Computed values

H solute atom at the [0001]-tilt Σ7 (21-30) symmetric GB in hexagonal close-packed Ru, lowest-energy interstitial site, one solute atom per 0.61 nm² / r2SCAN (remark: this method missed its lab check) / solute binding energy relative to an interstitial site in bulk Ru, negative if bound: -0.31 eV
a 3-atom In cluster on α-cristobalite SiO2(101) with 4.9 single silanols per nm², lowest flat-lying form / r²SCAN+rVV10 (remark: may include a change of the surface itself) / smallest In-In separation within the cluster: 2.89 Å / shortest distance to a surface H atom: 2.75 Å / Bader charge transfer from the cluster to the support (positive when the cluster loses electrons): 0.22 e / total Hirshfeld spin moment of the cluster: 0.9 Bohr magnetons / cluster–support adhesion energy, E_adh (gas-phase cluster fixed in the adsorbed geometry as reference, positive for binding): 0.71 eV
acetone adsorbed on bare RuO2(110), associative (non-dissociative) adsorption at 0.85 nm⁻² / rev-vdW-DF2 / minimum O-Ru distance between adsorbate O and surface Ru: 2.10 Å
Si, C–F complex (C_{i}–F_{i}), global-minimum configuration found for each charge state / HSE06 / relaxation volume in charge state -1 with the Fermi level at the valence band maximum: 13.8 Å^3 / relaxation volume (charge state -1, electron reservoir at the CBM): 16.6 Å^3 / lower bound over defect orientations of the formation energy change per unit tensile biaxial strain in the (001) plane, charge -1, Fermi level at VBM: -193 meV/% / maximum dE_f/dε over defect orientations for biaxial tensile strain in the (001) plane, q = -1, EF at the VBM: 69 meV/% / strain derivative of the defect formation energy for uniaxial stress along [110] (tensile strain positive), charge state -1, EF at the VBM, minimum over defect orientations: -117 meV/% / upper limit over orientations of the formation energy vs. tensile strain slope, uniaxial stress along [110], charge -1, Fermi energy at the valence band edge: 70 meV/%
InGaZnO4 quenched into the amorphous state at 3 K ps⁻¹, Ga atom (bonded to 4 O; 3.76 Å from the defect) at an O vacancy holding one H (charge +1; as H on metal; the missing O was bonded to 2 Ga and 1 Zn; nearest metals Ga at 1.7 Å, Zn at 1.8 Å, Ga at 2.1 Å, Zn at 3.6 Å and In at 3.6 Å) / r2SCAN (remark: such values missed their lab check; a learned potential made the glass; includes a lasting rearrangement of the glass) / ⁷¹Ga quadrupolar coupling constant C_Q: -24.5 MHz / η (EFG): 0.75
an isolated pair of neutral Xe and W atoms, lowest electronic state found, classical scattering by the repulsive part of the potential, by centre-of-mass energy / scalar-relativistic Hartree-Fock (remark: not checked against measurements) / transport cross section at 100 eV: 6.18 Å² / transport cross section at 300 eV: 3.89 Å² / transport cross section at 1000 eV: 2.18 Å² / transport cross section at 3000 eV: 1.22 Å²
SiI2* dissociation into SiI* and I* on the Si-terminated C49-TiSi2(021) surface (a < c < b) / harmonic transition-state theory on rev-vdW-DF2 (remark: this method missed its lab check on barriers; the saddle has no imaginary mode on a rigid slab) / log10 kb (s⁻¹ per site, unit coverages) at 300 °C: 4.8 / log10 of the reactive sticking coefficient at 300 °C: 0.0
the third intermediate in the aqueous cleavage of the Si-O bond of Si(OH)2-O in the ring Si(OH)2O(SiH2O)4 (a cluster model of SiO2) by HF with H3O⁺, 3 further explicit waters, etchant at 1 mol/L, its parts already together, associative path; at this point: adduct / ωB97M-V/SMD//B3LYP-D4 / Wiberg bond index of the Si–O bond to the leaving group: 0.38 / q_IAO(central Si): 1.93 e / charge of the departing O atom in the intrinsic atomic orbital basis: -0.85 e / Wiberg bond order of the new Si–F bond: 0.53
vacuum-separated HfO2 (-111) slab containing 5 cation layers and constructed from the monoclinic structure (space group P21/c), with 2 adsorbed H2O per face in a 44 Å² surface unit cell / r²SCAN+rVV10 (remark: not checked against measurements) / avg. M–OH bond length (surface OH, bound to 2 cations): 2.19 Å / mean QTAIM charge of surface OH with 2 nearest-neighbour cations: -0.69 e / mean surface M–(μ_1-H2O) distance: 2.27 Å / mean Bader charge of surface μ_1-H2O: 0.02 e
trigonal Cu2YLiP2 (P-3m1), r2SCAN-relaxed structure / r²SCAN + Boltzmann transport with a constant relaxation time (remark: this method missed its lab check on Hall coefficients for a constant mean free path) / weak-field ordinary Hall coefficient at 295 K with the magnetic field along the a axis: -34.8 ×10⁻¹⁰ m³/C / low-field ordinary RH (295 K, H ∥ c): 24.4 ×10⁻¹⁰ m³/C / direction-averaged ordinary low-field Hall coefficient RH at 295 K (negative for electrons): -15.1 ×10⁻¹⁰ m³/C
gaseous 2-butyne, C atom (bonded to 3 H and C; one of 2 alike), single molecule in vacuum / r²SCAN ΔSCF on r²SCAN+rVV10 geometries / C 1s CEBE (vs. vacuum, calibrated to one measured line): 291.43 eV / EB(C 1s) − EB(C 1s of C bonded to 4 H in gas-phase CH4): 0.58 eV / initial-state contribution to the carbon 1s chemical shift from carbon with 4 bonded hydrogen neighbours in CH4 vapour: 0.97 eV / electronic relaxation part of the carbon 1s XPS shift, referenced to C attached to 4 H in CH4 vapour: -0.39 eV
clean Al(111) surface, Si atom (in Cl3Si; bonded to 3 Cl, and to Al of the surface) of reacted SiCl4 (split into Cl3Si (on Al) and Cl (on Al)), θ = 0.91 nm⁻² / RPBE ΔSCF on r²SCAN+rVV10 geometries (remark: not checked against measurements; other products may be lower) / Si 2p3/2 binding energy shift relative to Si bonded to 4 Cl in gas-phase SiCl4, with the work function of the adsorbate-free surface added: -4.35 eV
interstitial H segregated to the IrAl(110)/WC-structured TaN(0001) interface with Ta termination of the TaN, one impurity atom per 1.14 nm², near-coincidence match of 9:16 surface cells, in-plane rotation 5.9°, misfit accommodated by straining TaN -0.4% and -4.2% / r2SCAN (remark: not checked against measurements; an idealized interface, with no sites tried inside the TaN) / interstitial segregation energy from bulk IrAl at the lowest-energy segregation site (negative if exothermic): -1.64 eV
B2H6 adsorbed on bare Mo(110), coverage 0.89 per nm², reacted: split into B2H5 (on Mo) and H (on Mo), 2 B-H bonds opened / rev-vdW-DF2 / minimum B-Mo distance between adsorbate B and surface Mo: 2.30 Å
the reaction H2* → 2 H* on Al-terminated θ-CuAl2(001) precovered with 2.7 (Cp) per nm², 1.83 nm² cell / rev-vdW-DF2 (remark: not checked against measurements) / ΔE_rxn (species adsorbed separately): 0.01 eV
clean W(110) surface, reaction HfCp(OMe)3 → C8H13HfO3* + H* (by C-H scission; HfCp(OMe)3 = (cyclopentadienyl)trimethoxohafnium) at a full inhibitor layer of acetic acid (bound by AcOH → C2H3O2* + ½ H2; 7.4 per nm²), supercell area 1.48 nm², p_gas = 10 Pa / transition-state theory on rev-vdW-DF2//r²SCAN+rVV10 (remark: not checked against measurements; the inhibitors move aside, over an unknown barrier; with estimated vibrations) / Arrhenius activation energy at 250 °C, relative to the adsorbed state: 2.78 eV / log k (base 10, k in s⁻¹) for the surface reaction from the adsorbed state at 250 °C: -19.7 / decadic logarithm of the reverse reaction rate constant, k in s⁻¹, at 250 °C: 9.3 / log10 γ (γ = reaction probability per collision) at 250 °C: -34.6